{"formula": "(OH + H)/Si(100)-(2×1) (1 OH and 1 H per dimer, all OH on the same side of the row)", "case": "reaction Si-H* + aniline → Si-NHPh* + H2, 1.18 nm² supercell", "xc": "optB88-vdW//r2SCAN+rVV10", "remark": "r2SCAN+rVV10 missed its lab check on barriers", "activation energy Ea referenced to the adsorbed state [eV]": 1.81, "transition-state energy relative to the separated reactants [eV]": 0.94}
{"formula": "(100) face of bare copper", "case": "ordered monolayer of the phosphonic acid C12H27O3P (R-PO(OH)2 → RPO3* + H2, R = dodecyl), Γ = 3.94 molecules nm⁻², 1/cell", "xc": "optB88-vdW on rev-vdW-DF2 geometries", "remark": "not checked against measurements", "reaction energy per molecule relative to the uncoated surface and gas-phase molecules (negative = favorable) [eV]": -2.73}
{"formula": "zirconium trialuminide (Al3Zr)", "sg": "I4/mmm", "case": "exchange of a host Zr atom with a neighboring Zr vacancy, D0_23 structure, jump vector (0, -1, 0) in fractional coordinates, jump length 4 Å", "xc": "PBEsol + a wind-force scattering model", "remark": "the same calculation in r2SCAN missed its lab check; may depend on the cell's size; the crystal distorts easily, so it may depend on the cell; another atom leaves its site on the way; its sign is often wrong in transition metals; the jump passes through an intermediate minimum", "wind effective charge–resistivity product K for current along the hop direction (negative if the atom is pushed with the electrons) [μΩ-cm]": -346}
{"formula": "monoclinic hafnium oxide", "sg": "P21/c", "case": "H–N defect pair (H_i–N_i), charge -1, spin 1/2, about C1 symmetry, nucleus: N with 1 H at 1.01 Å and 3 Hf at 2.21 to 2.32 Å, part of the defect and with the most spin", "xc": "r2SCAN on HSE06 geometries", "remark": "this charge is never the stable one; the sign means little, as η is near 1", "CQ(¹⁴N) [MHz]": -2.92}
{"formula": "theta-Al2O3", "sg": "C2/m", "case": "vacancy of Al next to a vacancy of O, charge +1, spin 1, on the Al site with 4 O at a mean 1.77 Å and the O site with 3 Al at a mean 1.83 Å, about C1 symmetry, nucleus: Al with 4 O at 1.76 to 1.79 Å, 6.04 Å from the atom with the most spin", "xc": "PBEsol on HSE06 geometries", "remark": "the isotropic part lacks core polarization", "²⁷Al isotropic hyperfine coupling constant [MHz]": -6.66, "axial part b of the aluminum-27 hyperfine interaction (A∥ = A_iso + 2b) [MHz]": 0.43}
{"formula": "an antiparallel bilayer of SnS2 on HfS2 midway between AbC AcB and AbC BaC stacking", "case": "sites lettered from the bottom, anions in capitals, strained to a common lattice", "xc": "rev-vdW-DF2", "remark": "not checked against measurements", "dipole potential step (upper vacuum relative to lower vacuum) [mV]": -8.4}
{"formula": "amorphous In-Ga-Zn-O (In:Ga:Zn = 3:1:2)", "case": "O atom (bonded to 3 In and 1 Zn; 3.14 Å from the defect) at an O vacancy (charge +2; the missing O was bonded to 2 In and 1 Ga; nearest metals Ga at 2.4 Å, In at 2.6 Å, Ga at 3.2 Å, In at 3.3 Å and Zn at 3.4 Å)", "xc": "HSE06 on r2SCAN geometries", "remark": "such values missed their lab check; a learned potential made the glass; the sign means little, as η is near 1", "oxygen-17 quadrupolar coupling C_Q [MHz]": -3.22}
{"formula": "CO2 on CO-precovered Ru(0001) (5.9 CO/nm²)", "case": "surface cell area 1.02 nm²", "xc": "rev-vdW-DF2", "remark": "this method missed its lab check on clean surfaces", "E_ads (negative if bound) [eV]": -0.37, "E_ads − E_ads(clean surface), positive if weaker [eV]": 0.13}